Q: What does transition-state theory on optB88-vdW//r2SCAN+rVV10 (no better than guessing on published processes) give for the initial uptake of bis(ethylcyclopentadienyl)ruthenium after the inhibitor butylphosphonic acid (100 Pa; a layer with a one-molecule gap in each cell wherever it stays, which leaves SiOCH with none) on (100) face of Cu2O with 5.6 bridging OH groups per square nanometer, as a model of natively oxidized copper, against methylated amorphous SiO2 with 2.8 Si-CH3 and 1.4 OH groups per square nanometer, as a model of SiOCH (gas-phase precursor at a pressure of 10 Pa) (remark: r2SCAN+rVV10 missed its lab check on sticking probabilities; first steps on ideal surfaces, not a film's selectivity; one patch of a glass that a learned potential made; the slab may have a lower form; this approach missed its lab check on selectivity; uptake on SiOCH may be too high; uptake on oxidised Cu is rough)?
A: The log10(rate on oxidised Cu / rate on SiOCH) at 250 °C is -13.9 and the log10(rate on oxidised Cu / rate on SiOCH) at 350 °C is -12.4.